Simulation summary

- Cl$_{7}$Pb$_{3}$Rb (C2/m): r²SCAN shifted to the HSE06 gap + spin-orbit coupling index of refraction for c-polarized light (589 nm) 2.11, refractive index at 589 nm normal to the bc plane 2.13, refractive index at 589 nm for light polarized along b 2.24
- In$_{2}$IrO$_{6}$ (Pnnm): r²SCAN shifted to the HSE06 gap refractive index along the a axis at 589 nm 2.76, refractive index at 589 nm for light polarized along b 4.75, index of refraction for c-polarized light (589 nm) 2.41
- CuPuRbS$_{3}$ (Cmcm): r²SCAN+rVV10 shifted to the HSE06 gap refractive index along the a axis at 589 nm 3.46, refractive index at 589 nm for light polarized along b 2.38, index of refraction for c-polarized light (589 nm) 3.68
- Ag$_{2}$GeO$_{4}$ (Fddd): r²SCAN shifted to the HSE06 gap refractive index along the a axis at 589 nm 6.62, refractive index at 589 nm for light polarized along b 2.58, index of refraction for c-polarized light (589 nm) 6.03
- CaAl12O19 (P63/mmc): r²SCAN shifted to the HSE06 gap refractive index at 589 nm (E ⊥ c) 1.73, index of refraction for c-polarized light (589 nm) 1.72 [experiment: refractive index 1.757 (hexagonal, at 589 nm, in the basal plane, very little SiO2, TiO2 and Fe2O3 impurity), refractive index 1.752 (single crystal, at 589 nm, along c)]
- Cl$_{6}$Ga$_{2}$Hf (P$\bar{3}$1m): r²SCAN+rVV10 shifted to the HSE06 gap refractive index at 589 nm (E ⊥ c) 2.15, index of refraction for c-polarized light (589 nm) 1.92
- ordered LuSBr$_{0.5}$Cl$_{0.5}$ (Pmm2): r²SCAN+rVV10 shifted to the HSE06 gap refractive index along the a axis at 589 nm 2.21, refractive index at 589 nm for light polarized along b 2.29, index of refraction for c-polarized light (589 nm) 2.11
- NaGa(NH2)4 (P21/c): r²SCAN+rVV10 shifted to the HSE06 gap refractive index at 589 nm for light polarized along b 1.59, refractive index n for 589 nm light polarised at 17° to the c axis 1.61, RI at 589 nm (vibration direction 12° from a) 1.62